Formula & Symmetry & Case & Method & Remark & Calculated band gap [eV] \\
\hline
TiVAl2 & P4/mmm & (110) surface, 9.6 Å film & TM & - & 0.00 \\
Ge$_3$Mg$_4$Sr & P4/mmm & - & HSE06 & - & 0.00 \\
C$_5$HfTa$_3$W & I4mm & - & HSE12s & - & 0.00 \\
WReS$_{4}$ & Pmmn, No. 59 & two-dimensional crystal, 2-layer-thick film & HSE06 & - & 0.00 \\
CoW & R$\bar{3}$m & - & PBEsol+SOC & - & 0.00 \\
MgVCo2 & P4/mmm & (110) surface, 6.1 Å film & r²SCAN & doubtful & 0.00 \\
P$_3$W$_2$(100) & C2/m & 10.4 Å thick & HSE12s & - & 0.00 \\
Ca$_3$Ga$_3$Ge$_2$Rh & P$\bar{6}$2m & - & r²SCAN & - & 0.00 \\